{"compound": "tetragonal ZnV2Ga4", "space_group": "I4/mmm", "method": "PET-OMAD-S (machine-learned potential)", "ΔE_f [eV per atom]": -0.1}
{"compound": "hexagonal TiMoAl", "space_group": "P63/mmc", "method": "r²SCAN", "ΔE_f [eV per atom]": -0.3}
{"compound": "trigonal Hg5MgSe2Te4", "space_group": "P3m1", "method": "r²SCAN", "ΔE_f [eV per atom]": -0.3}
{"compound": "triclinic AsSe5F", "space_group": "P1", "method": "BEEF-vdW", "remark": "doubtful: it relaxed to a cell whose proportions differ from the given one's by over 8%", "ΔE_f [eV per atom]": -0.4}
{"compound": "tetragonal Zr3AgZn2", "space_group": "P4mm", "method": "r²SCAN", "ΔE_f [eV per atom]": -0.2}
{"compound": "tetragonal Fe5Al4Si", "space_group": "P4/mmm", "method": "RPA@PBEsol", "remark": "doubtful: it includes the strain energy of another functional's geometry", "ΔE_f [eV per atom]": -0.3}
{"compound": "tetragonal Zr4NiPd", "space_group": "I422", "method": "HSE06", "ΔE_f [eV per atom]": -0.4}
{"compound": "wurtzite-stannite Cu2HgGeS4", "space_group": "Pmn21", "method": "PET-OMAD-S (machine-learned potential)", "ΔE_f [eV per atom]": -0.3}
{"compound": "monoclinic In4N2S2Se", "space_group": "C2/m", "method": "PET-OMat-S (machine-learned potential)", "ΔE_f [eV per atom]": -0.1}
{"compound": "cubic HfAg3S4", "space_group": "P-43m", "method": "PET-OMat-S (machine-learned potential)", "ΔE_f [eV per atom]": -0.6}
{"compound": "triclinic Cs3LuBrCl5", "space_group": "P1", "method": "HSE06", "ΔE_f [eV per atom]": -2.3}
{"compound": "rhombohedral Ta2NbWO6", "space_group": "R3", "method": "HSE06", "ΔE_f [eV per atom]": -1.9}
{"compound": "rhombohedral TlNO3", "space_group": "R3m", "experimental value": "TlNO3 (Pnma): formation enthalpy -58.15 kcal/mol, or -0.5043 eV/atom", "method": "optB86b-vdW", "remark": "doubtful: it relaxed to a cell whose proportions differ from the given one's by over 8%", "ΔE_f [eV per atom]": -0.7}
{"compound": "AuCu", "space_group": "I41/amd", "experimental value": "AuCu (AuCu I, P4/mmm): formation enthalpy -17.9 kJ/mol (298 K)", "method": "SevenNet-l3i5 (machine-learned potential)", "ΔE_f [eV per atom]": 0.0}
{"compound": "orthorhombic NaNO2", "space_group": "Amm2", "experimental value": "NaNO2 (II): formation enthalpy -359.4 kJ/mol", "method": "RPA@r2SCAN", "ΔE_f [eV per atom]": -0.9}
{"compound": "tetragonal ZrRhAl2", "space_group": "P4/mmm", "method": "PET-MAD-S 1.6 (machine-learned potential)", "ΔE_f [eV per atom]": -0.7}